Computed values

## SrNiS2O (Cmcm, no. 63)
GGA-PBEsol results
remark: doubtful: the cell and its end members may not have kept one structure
energy of mixing from SrNiO3 and SrNiS3 in the P63/mmc structure: 4.019 meV/atom